Simulation summary

| Formula | Symmetry | System | Theory | Remark | Result | experiment |
|---|---|---|---|---|---|---|
| orthorhombic hafnium oxide(010) surface | Pmn2_1 | 10.2 Å film | DFT-HSE06 | - | mean nearest-neighbour distance 2.014 Å; distance between the top and bottom atomic planes of the slab 9.653 Å; smallest interatomic separation 1.975 Å | - |
| AlB2-type NbB2 | P6/mmm | - | DFT-r2SCAN | - | unit cell dimension a 3.101 Å; cell parameter along the c axis 3.323 Å | a = 3.089, c = 3.303 Å (ε, hexagonal) |
| hexagonal Ni7Sn | P-6m2 | neutral Ni vacancy (V_Ni) (site 1 of 3), 24-atom cell | DFT-r2SCAN | - | near-Fermi-level density of states (DOS, window half-width ≈ 0.4 eV) 1.058 states/eV per atom; spin polarisation in the vicinity of the Fermi level -62.12 %; total spin moment ms of the cell 10.36 μ_B; max. atomic spin moment ms 0.847 μ_B | - |
| orthorhombic La2Rh4ZnGe3 | C222 | Sn replacing Ge (Sn_Ge) (4-fold site), 1 in 9 | DFT-HSE06 | - | substitutional energy 0.17 eV | - |
| trigonal AlSiCN | P3m1 | - | DFT-r2SCAN | - | enthalpy of formation -0.96 eV per atom | - |
| monoclinic calcium metaniobate | C2/m | neutral Ca vacancy (V_Ca), 36-atom cell, from the pure elements | DFT-PBEsol | - | formation energy E_f 11.36 eV | - |
| triclinic MoPt7N16 | P1 | close pair | PBEsol+DMFT | - | largest local d moment surviving at long times in the paramagnet 1.058 μ_B; largest equal-time local magnetic moment of any d shell 1.880 μ_B | - |
| hcp tin(11-20) surface | - | 10.1 Å film | DFT-r2SCAN | - | WF 4.05 eV | Sn (I41/amd): work function 4.43 eV (contact potential difference) |
| Ta3Mo | - | film with its surfaces parallel to the (001) planes, about 11 Å thick ({332} on the underlying cubic axes), with Nb for the outermost Ta | DFT-r2SCAN | - | WF 3.85 eV | - |
| Mg2Cd3STe4 | Cm | (010) surface, 9.0 Å film | DFT-HSE06 | - | EA 3.44 eV | - |
| MgCr5Se8 | F-43m | - | DFT-HSE06 | - | calculated band gap 0.00 eV | - |
| rhombohedral Ti2PdN | R-3m | - | DFT-HSE06 | - | near-Fermi-level density of states (DOS, window half-width ≈ 0.2 eV) 0.403 states/eV per atom; mean carrier speed at the Fermi energy 4.343 10⁵ m/s | - |
| rhombohedral GaAl5Sb6 | R3 | Cd replacing Ga (Cd_Ga), 1 in 4 | DFT (LDA) | doubtful | substitutional energy 0.70 eV | - |
| CaMg4Ir | Pmma | Co substituting for Ir, 1 in 4 | DFT-r2SCAN | - | near-Fermi-level density of states (DOS, window half-width ≈ 0.4 eV) 0.526 states/eV per atom | - |
| rhombohedral BaSb2B2O7 | R32 | - | vdW-DF3-opt1 | - | calculated band gap 2.60 eV | - |
| monoclinic NbSnTeS2Se | Cm | - | r²SCAN+D3(BJ) | - | mean atomic volume 25.9 Å³ per atom | - |
| orthorhombic red lead | Pbam | Bi replacing Pb (Bi_Pb) (site 1 of 2), 1 in 12 | SOGGA | doubtful: it includes the strain energy of another functional's geometry | substitutional energy 0.10 eV | - |
| eta-AuSn4(100) surface | Ccce | 9.8 Å film | DFT-HSE06 | doubtful: the k-mesh, or the interpolation on it, may be too coarse | near-Fermi-level density of states (DOS, window half-width ≈ 0.2 eV) 0.363 states/eV per atom | - |
| trigonal niobium monosulfide | P3m1 | Cu replacing Nb (Cu_Nb), 1 in 18 | vdW-DF-cx | - | near-Fermi-level density of states (DOS, window half-width ≈ 0.4 eV) 0.561 states/eV per atom | - |
| Lu2Si2O7 | C2/m | Ni substituting for Si, 1 in 6 | GAM | - | total spin moment ms of the cell 4 μ_B; max. atomic spin moment ms 1.973 μ_B | - |
| chalcopyrite-type zinc tin antimonide | - | In replacing Sn (In_Sn), 1 in 8 | DFT-PBEsol | - | calculated HOMO-LUMO gap 0.000 eV | - |
| rhombohedral MgLaSc2Pd4(11-20) surface | R-3m | 11.4 Å film | DFT-r2SCAN | - | E_surf 1.22 J/m² | - |
| tetragonal Ir3Ge | I4/mcm | - | DFT-r2SCAN | - | unit cell dimension a 5.290 Å; cell parameter along the c axis 8.197 Å; crystal density 18.80 g/cm³; mean nearest-neighbour distance 2.523 Å; mean bond length at the Ge site for 8-fold coordination 2.564 Å | - |
| cubic WAl12 | Im-3 | Zn replacing Al (Zn_Al), 1 in 24 | HSEsol+SOC | - | near-Fermi-level density of states (DOS, window half-width ≈ 0.4 eV) 0.299 states/eV per atom | - |
| tetragonal Cu8Sb | I4/mmm | neutral Cu vacancy (V_Cu) (next to 11 Cu and 1 Sb), 27-atom cell | DFT-HSE06 | - | near-Fermi-level density of states (DOS, window half-width ≈ 0.4 eV) 0.237 states/eV per atom | - |
| hexagonal EuAgP | P6_3/mmc | Bi replacing P (Bi_P), 1 in 8 | MACE-MPA-0 (machine-learned potential) | - | substitutional energy 1.09 eV | - |
| trigonal Co2AlSi2 | P-3m1 | Sc replacing Al (Sc_Al), 1 in 9 | DFT-r2SCAN | - | unit cell dimension a 3.918 Å; cell parameter along the c axis 4.588 Å; average distance from the dopant site to its 6 nearest neighbors 2.442 Å; relative change in mean atomic volume 1.359 % | - |
| tetragonal Ru2Al3 | I4/mmm | Cu replacing Ru (Cu_Ru), 1 in 10 | mBEEF | - | near-Fermi-level density of states (DOS, window half-width ≈ 0.4 eV) 0.254 states/eV per atom | - |
| Y5N | R-3m | (11-20) surface, 6.9 Å film | HSEsol | - | calculated band gap 0.00 eV | - |
| rhombohedral KNa2AsI6 | R3 | - | DFT-r2SCAN | - | unit cell dimension a 7.966 Å; cell parameter along the c axis 21.81 Å | - |
| SnGe3Si | P1 | neutral Ge vacancy (next to 4 Sn), 30-atom cell, from the pure elements | AM05 | doubtful: it includes the strain energy of another functional's geometry | formation energy E_f 0.71 eV | - |
| hexagonal Ge3SiC4 | P-6m2 | neutral Ge vacancy (V_Ge) (site 1 of 2), 32-atom cell | r²SCAN+D3(BJ) | - | total spin moment ms of the cell 4 μ_B; max. atomic spin moment ms 0.816 μ_B | - |